Sb2SeS2 [P21, #4] by r2SCAN → total magnetic moment per atom 0.00 μB per atom
K2CuBr2Cl2 [Cmmm, #65] by r²SCAN linear response → linear-response magnon bandwidth W 31 meV, θCW (linear response) -58 K, magnon velocity from linear response 24.7 km s⁻¹
Cs2P4S11 [C2, #5] by r2SCAN → ρ_calc 2.59 g/cm3, energy above the convex hull of competing phases 9 meV/atom, cohesive energy Ec 3.37 eV per atom
UPtIn [P63/mmc, #194] by PBE → ρ_calc 14.65 g/cm3, energy above the convex hull of competing phases 2 meV/atom, cohesive energy Ec 5.17 eV per atom, N(EF) 1.04 per eV per atom
Na2Ba2OTe2 [P4/nmm, #129] by HSE06 → calculated smallest direct band-gap energy Eg,dir 2.75 eV
Ac2FeAlO6 [Cmmm, #65] by r²SCAN+U → formation energy from the elements -3.26 eV per atom
Ra2AgO3 [P42/mmc, #131] by r2SCAN → average volume per atom 19.9 A^3/atom
MnFe4Si3 [Im-3m, #229] by PBE → average volume per atom 10.7 A^3/atom
LuNpSe4 [Pmma, #51] by r²SCAN+rVV10 → average volume per atom 23.9 A^3/atom
LaNi4Cu [P6/mmm, #191], double counting: fixed, kelvin: 600 by PBEsol+DMFT at 600 K with a fixed double counting → magnetic-ion contribution to the states at the poorer edge of the DMFT gap (0 if there is no gap or a wide band sets it) 0.0 %
Sr2AgBi [Fm-3m] by r2SCAN → calculated band gap Eg 0.13 eV
Na2AgI4 [Cm, #8] by r2SCAN → average volume per atom 36.5 A^3/atom